Compound	Space group	Method	Result
NaFe2VS4	Cm	r2SCAN+rVV10	energy relative to competing phases 50 meV/atom
tetragonal Cu2PO4	I-42m, #121	vdW-DF3-opt2	energy relative to competing phases -6 meV/atom; electronic DOS g(E_F) 0.30 per eV per atom
monoclinic K3AgAu2Bi2	C2/m, #12	r2SCAN+rVV10	energy relative to competing phases 3 meV/atom
NiPtAl3	P-3m1	DFT-r2SCAN	energy relative to competing phases 71 meV/atom; cohesive energy 5.01 eV/atom; electronic DOS g(E_F) 0.35 per eV per atom
tetragonal CrMo2O6	P4_2/mnm, #136	DFT-PBE	energy relative to competing phases 19 meV/atom
rhombohedral MnTcO3	R-3, #148	r2SCAN+U	energy relative to competing phases -12 meV/atom
monoclinic Y2NiFeO6	P2_1/c, #14	DFT-r2SCAN	energy relative to competing phases 7 meV/atom
tetragonal Cs4Al3F13	P4/mmm, #123	DFT-r2SCAN	energy relative to competing phases 39 meV/atom
TbCuZn	Pnma	DFT-PBE	energy relative to competing phases -2 meV/atom
cubic ScGa	Pm-3m, #221	DFT-r2SCAN	energy relative to competing phases 52 meV/atom
rhombohedral Tl3BiTe3	R3c, #161	r2SCAN+rVV10	energy relative to competing phases 21 meV/atom
monoclinic Li2FePdO4	P2/m, #10	DFT-r2SCAN	energy relative to competing phases 121 meV/atom
tetragonal Na5Ag2Cl7	I4/mmm, #139	r2SCAN+rVV10	energy relative to competing phases 3 meV/atom
orthorhombic LaNiIr4	Ima2, #46	DFT-r2SCAN	energy relative to competing phases 12 meV/atom; electronic DOS g(E_F) 0.90 per eV per atom
monoclinic CuMn2F6	C2/m, #12	DFT-r2SCAN	energy relative to competing phases 54 meV/atom
orthorhombic AuTe2Br	Cmcm, #63	r2SCAN+rVV10	energy relative to competing phases -44 meV/atom
monoclinic K3Cu2Mn2F12	P2, #3	r2SCAN+U	energy relative to competing phases 0 meV/atom
MoP3S2	P-3m1	r2SCAN+rVV10	energy relative to competing phases 29 meV/atom
monoclinic GePN3	P2_1, #4	DFT-r2SCAN	energy relative to competing phases 24 meV/atom
orthorhombic RbZn3Sb3	Fmmm, #69	r2SCAN+rVV10	energy relative to competing phases 48 meV/atom; electronic DOS g(E_F) 0.20 per eV per atom
cubic Tl2UTcO6	Fm-3m, #225	DFT-r2SCAN	energy relative to competing phases 52 meV/atom
rhombohedral Al2SiCN2	R3m, #160	DFT-r2SCAN	energy relative to competing phases 30 meV/atom
hexagonal Ba2AuN	P6_3/mmc, #194	r2SCAN+rVV10	energy relative to competing phases 32 meV/atom
hexagonal Lu3SeSF5	P6_3mc, #186	r2SCAN+rVV10	energy relative to competing phases 50 meV/atom; cohesive energy 6.05 eV/atom